Simulation summary

According to HSE06, SnSi3C2Ge2 in Pmm2 has a formation energy per atom of 0.44 eV/atom. According to PBEsol, MgHg4SeTe4 in Imm2 has a formation energy per atom of -0.28 eV/atom. According to OFR2, Zr2PdSb3 in P-4m2 has a formation energy per atom of -0.65 eV/atom. According to HSE06, Ru2Si in Fm-3m (remark: doubtful: it includes the strain energy of another functional's geometry) has a formation energy per atom of -0.14 eV/atom. According to r2SCAN, orthorhombic La2Pt2Hg in No. 71 (remark: doubtful: it relaxed to a cell whose proportions differ from the given one's by over 8%) has a formation energy per atom of -1.02 eV/atom. According to HSE06, K3ClBr2 in P-3m1 has a formation energy per atom of -1.98 eV/atom. According to PBEsol, monoclinic Ca2La2O2S3 in No. 12 (remark: doubtful: it relaxed to a cell whose proportions differ from the given one's by over 8%) has a formation energy per atom of -2.60 eV/atom. According to LDA, α-NaFeO2-type SrHfN2 in R-3m (remark: doubtful: it includes the strain energy of another functional's geometry) has a formation energy per atom of -1.81 eV/atom. According to PET-OMAD-S (machine-learned potential), hexagonal TaRu2 in No. 187 has a formation energy per atom of 0.04 eV/atom. At the LAK level, tetragonal ordered PdIn0.5Al0.5 in No. 123 shows a formation energy per atom of -0.64 eV/atom. At the PBEsol level, orthorhombic Cs2Y2MgZnSe6 in No. 38 shows a formation energy per atom of -1.50 eV/atom. According to PBEsol, TiV2Ga3 in Cmmm has a formation energy per atom of -0.34 eV/atom.